compound & system & theory & work function Φ [eV] \\
\hline
scheelite-type EuMoO$_{4}$ & (213)-oriented surface & r2SCAN+U & 4.48 \\